First-principles data

DyV2Ga4 (space group I4/mmm), (103)-oriented surface by r2SCAN meta-GGA → surface energy 1.59 J/m²
Ba3PdIn2 (space group C2/c), (130)-oriented surface by r2SCAN meta-GGA → surface energy 0.48 J/m²
MgAl10O16 (space group R3m), (0001) surface by r2SCAN meta-GGA → surface energy 1.29 J/m²
RuAl2 (space group Fddd), (101)-oriented surface by r2SCAN meta-GGA → surface energy 2.21 J/m²
2H-BaCoO3 (space group P63/mmc), (10-10) surface by r2SCAN meta-GGA → surface energy 0.66 J/m²
tetragonal indium monotelluride, (310)-oriented surface by r2SCAN meta-GGA → surface energy 0.20 J/m²
ZrFe6Ga6 (space group Immm), (010)-oriented surface by r2SCAN meta-GGA → surface energy 1.74 J/m²
Cu4Te3S (space group Pmn2_1), (100)-oriented surface by r2SCAN+rVV10 (remark: perhaps lowered by a distortion) → surface energy 0.47 J/m²
MnPd15Sn4 (space group P4/mmm), (112) surface by r2SCAN meta-GGA → surface energy 1.46 J/m²
Al2SnGeS6 (space group Fdd2), (011) surface by r2SCAN+rVV10 → surface energy 0.36 J/m²
AuInTe2 (space group I-42d), (110) surface by r2SCAN+rVV10 → surface energy 0.32 J/m²
Zr2ZnAs (space group P21/m), (100) surface by r2SCAN meta-GGA → surface energy 1.27 J/m²
Zr5Rh (space group Cmcm), (010)-oriented surface by r2SCAN meta-GGA → surface energy 1.80 J/m²
InSb3Se6 (space group P2_1/m), (100)-oriented surface by r2SCAN+rVV10 → surface energy 0.18 J/m²
MgB4 (space group Pnma), (100) surface by r2SCAN+rVV10 → surface energy 2.11 J/m²
Ag4(SO4)Te (space group P213), (111) surface by r2SCAN meta-GGA (remark: may be polar) → surface energy 0.50 J/m²
calcite-type indium borate, (10-14)-oriented surface by r2SCAN meta-GGA → surface energy 0.92 J/m²
Th3B2C3 (space group P2/m), (001)-oriented surface by r2SCAN meta-GGA → surface energy 1.19 J/m²
Ti3ZnO (space group Cmcm), (131)-oriented surface by r2SCAN meta-GGA → surface energy 2.04 J/m²
Mn3Pt5 (space group Cmmm), (221)-oriented surface by r2SCAN meta-GGA → surface energy 1.78 J/m²
PrRhIn (space group P-62m), (11-20) surface by r2SCAN meta-GGA → surface energy 1.16 J/m²
Ti5TaOs4 (space group P4/mmm), (110)-oriented surface by r2SCAN meta-GGA → surface energy 2.88 J/m²
švenekite (calcium dihydrogen arsenate), (1-10)-oriented surface by r2SCAN meta-GGA → surface energy 0.41 J/m²
HgCd4S5 (space group R3m), (11-23)-oriented surface by r2SCAN meta-GGA → surface energy 0.49 J/m²
Mg2PtSi (space group P6_3/mmc), (0001)-oriented surface by r2SCAN meta-GGA → surface energy 0.90 J/m²
Ti3SnO8 (space group P2), (10-1)-oriented surface by r2SCAN+U+rVV10 → surface energy 1.92 J/m²
SrCaGe (space group Pnma), (100)-oriented surface by r2SCAN meta-GGA → surface energy 0.68 J/m²
PaN (protactinium nitride) (space group Fm-3m), (311)-oriented surface by GGA-PBEsol → surface energy 2.31 J/m²
RaPd3P2 (space group C2/m), (51-2)-oriented surface by r2SCAN meta-GGA → surface energy 0.67 J/m²
Zn(OH)2 (zinc hydroxide) (space group P2_12_12_1), (103)-oriented surface by r2SCAN+rVV10 → surface energy 0.85 J/m²
Re2C (space group P6_3/mmc), (0001)-oriented surface by r2SCAN meta-GGA → surface energy 3.69 J/m²
marcasite-type OsP2 (space group Pnnm), (101) surface by r2SCAN meta-GGA → surface energy 1.78 J/m²